compound	case	functional	remark	result
perovskite-type SrTiO₃ in which hafnium replaces 1 of the titanium atoms in 4 formula units	P1 phase, epitaxially strained in the (001) plane to match SrMoO₃	r²SCAN+rVV10	not checked against measurements; for one orientation of the dopants	deformation energy vs. the unstressed lattice 7.0 meV per formula unit; mean biaxial stress (negative if compressive) 1.9 GPa; imposed biaxial strain (positive values are tensile) 0.39 %
CHCNCH adsorbed on the Ru (101̄1) facet	-	rev-vdW-DF2	-	sum of net atomic Bader charges over the adsorbate -0.95 e; ΔΦ (after minus before adsorption) at one adsorbate per 0.93 nm² -0.11 eV; harmonic ν_max of the adsorbate 2978 cm^-1